Compound & Method & Energy above the binaries [meV per atom] \\
\hline
Al3GaAsSb3 region 0.96 µm thick with a doping level of 1 × 10¹⁵ cm⁻³ & DFT-PBEsol & 33.8 \\
10 µm thick, 1×10¹⁶ cm⁻³ doped wurtzite Ga3InN4 drift region & DFT-PBEsol & 42.6 \\
GaInSb2 at −0.3% strain & DFT-PBEsol & 15.6 \\
10 µm, 2×10¹⁵ cm⁻³ doped 3C-AlGaN2 drift region & DFT-PBEsol & 16.0 \\
14 µm, 2×10¹⁵ cm⁻³ doped 3C-BP drift region & DFT-PBEsol & 0.0 \\
1.6 µm of (GeSi)(Si), doped to 2e15 cm⁻³ & DFT-PBEsol & 7.9 \\
8 µm of 2H-Al2GaInN4, doped to 1e16 cm⁻³ & DFT-PBEsol & 67.5 \\
GaInAs2 system & DFT-PBEsol & 20.0 \\
AlGa2InSb4 at +1.4% strain & DFT-PBEsol & 12.7 \\
40 µm, 2×10¹⁵ cm⁻³ doped 3C-AlGaN2 drift region & DFT-PBEsol & 16.0 \\
9-µm-thick 4H-Al3GaN4 layer with a doping concentration of 2 × 10¹⁵ cm⁻³ & DFT-PBEsol & 12.8 \\
7 µm thick, 1×10¹⁶ cm⁻³ doped wurtzite AlN drift region & DFT-PBEsol & 0.0 \\
Al2Ga2As3Sb region 0.65 µm thick with a doping level of 1 × 10¹⁵ cm⁻³ & DFT-PBEsol & 46.5 \\
Ga3InSb4 at −1.7% strain & DFT-PBEsol & 13.3 \\
10-µm-thick 4H-BN layer with a doping concentration of 2 × 10¹⁵ cm⁻³ & DFT-PBEsol & 6.9 \\
Ga2AsSb system & DFT-PBEsol & 31.5 \\